tetragonal Ba4 O6 Rh1 (No. 139) by HSE06 (remark: doubtful: the run may have ended in a false, metastable or unconverged electronic or spin state) => density of states within about 0.4 eV of the Fermi level 0.287 states/eV per atom
rhombohedral C3 Nb2 Zr2(11-20) surface (No. 166), 4.8-Å-thick slab by HSE06 => density of states within about 0.2 eV of the Fermi level 0.577 states/eV per atom